DFT results

With rev-vdW-DF2, we obtain for a 5-layer stack of WSe2 in AbA CaC AcA CaC AcA stacking (site order: bottom to top, uppercase = anion) (remark: not checked against measurements) a fixed lattice constant (a = a_monolayer) of 3.299 Å, a binding energy per interface between layers of 22.95 meV/Å^2, a potential step (top vacuum minus bottom vacuum) of 53.2 mV and an out-of-plane 2D polarization (positive upward) of 0.471 pC/m. With LC-ωPBE-D3(BJ)/SMD//B3LYP-D4, we obtain for the scission of the Si-N bond of Si(NH2)3-NHSiF3 (a Si3N4 model cluster) by OH⁻ in aqueous solution (microsolvated by 3 extra waters, 1 mol/L etchant, associative route) (remark: this method missed its lab check) a ΔG of the reactant complex vs. separated reactants (25 °C) of 19.8 kJ/mol, a G_rel of the Si–O bond-forming, H-transfer transition state TS1 (25 °C, zero at separated reactants) of 73.2 kJ/mol, a Gibbs energy of the addition intermediate at 25 °C measured from the isolated reactants of 35.6 kJ/mol, a ΔG of TS2 vs. separated reactants (Si–N cleavage, 25 °C) of 60.7 kJ/mol and a Gibbs free energy of the product complex relative to the separated reactants at 25 °C of -10.6 kJ/mol. Calculations on Al_Hf–V_O complex at the 180° (100) domain wall in orthorhombic Pca2_1 Hf0.5Zr0.5O2 (tetragonal displacement pattern reversed, zero shift between polar layers, layered cation ordering alternating along the c axis, defect pair with q = +1 at (0, 0, 0) and (-0.25, -0.25, 0.25) in nonpolar parent coordinates, O site of coordination number 3, areal pair density 1/(51 Å²) on the wall) with PBEsol on r2SCAN+rVV10 geometries (remark: not checked against measurements; the wall slides freely from some places; uncorrected for its images' field, which can attract the wall) yield an E_bind (defect–wall, positive when attractive) of 0.703 eV. Calculations on the Br-loss channel forming IrBr2⁻ in DEA to gaseous IrBr3 with r2SCAN-D4//ωB97X-D3(BJ) (remark: not checked against measurements) yield a thermodynamic threshold energy at 0 K of -0.63 eV.